{"formula": "SnGe(0001) surface", "sg": "R-3m, rhombohedral", "case": "21.2 Å thick hydrogen-passivated film", "xc": "GGA-PBEsol", "electron work function [eV]": 4.4}